Computed values

RbLaO₂ [R-3m, rhombohedral], (11-20) surface plane, 3.8 Å film; AM05; surface energy 0.62 J/m²
ordered InP₀.₈As₀.₂ [Imm2, orthorhombic], (100) surface plane, 6.4 Å film; r2SCAN (remark: doubtful: it includes the strain energy of another functional's geometry); surface energy 0.73 J/m²